Calculated properties

r2SCAN run on CuSe2 in Pa-3 finished: bulk elastic modulus = 72 GPa